DFT results

compound, space group, system, functional, remark, result, measured
IrSnPb, P4/nmm, 1 + 1 superlattice, PET-OMAD-S (machine-learned potential), -, atomic volume 22.6 Å³ per atom, -
WAl5, "P6322, no. 182", -, BLYP, -, DOS within ~0.4 eV of EF 0.194 states/eV per atom, -
columbite TiO2, -, -, SCAN+rVV10, -, strong-absorption onset (α = 10 μm⁻¹) 3.309 eV; reflectance (589 nm) 22.37 %; real part of the complex refractive index at 589 nm 2.795; optical extinction coefficient at a wavelength of 589 nm 0.000; real part of the complex refractive index at 193 nm 1.911; optical extinction coefficient at a wavelength of 193 nm 1.178, "TiO2 (anatase, I41/amd): refractive index = 2.45"
Ta4ReWMnCr, "Pmm2, no. 25", "superlattice, 3/3 stacking", DFT-r2SCAN, "doubtful: the cells may differ in a second way, such as a distortion that only some of them made, so their differences needn't come from the stated change", average distance from Mn to its 8 nearest neighbors 2.686 angstrom; average distance from Cr to its 8 nearest neighbors 2.702 angstrom, -
Pt4CoNi, "P4/mmm, no. 123", "superlattice, 1/1 stacking", DFT (LDA), -, ΔHf -0.06 eV/atom, -
Pd3Pt3Cu4, "P2/m, no. 10", "superlattice, 1/1 stacking", HISS, -, DOS within ~0.4 eV of EF 0.495 states/eV per atom, -
CeAuSbBi, "Pmm2, no. 25", -, DFT-r2SCAN, -, DOS within ~0.4 eV of EF 0.878 states/eV per atom; spin polarisation in the vicinity of the Fermi level 63.06 %; maximum local spin moment 0.842 Bohr magnetons, -
LaNbVSi2C, "P4/mmm, no. 123", "superlattice, 1/1 stacking", WC, -, DOS within ~0.4 eV of EF 0.619 states/eV per atom, -